Crystal	System	Theory	Greatest force pulling the Cu back [eV/Å]	Rise of the Cu at the greatest force [Å]	Angle of its flight from the normal (as the Cu comes clear) [degrees]	Kinetic energy of its lateral motion (as the Cu comes clear) [eV]	Kinetic energy of the slab (as the Cu comes clear) [eV]	Largest displacement in the slab (as the Cu comes clear) [Å]
clean Cu(111) surface after addition of 4.6 H/nm²	recoil ejection of Cu from the surface, kick along the outward normal to Cu, 9 Cu-Cu and 2 Cu-H bonds to the surface, 0.91 Å below the highest atom, 0.66 nm² cell at 0 K, one trajectory at 5.359 eV recoil	r²SCAN molecular dynamics	2.28	2.63	9	0.01	0.29	0.89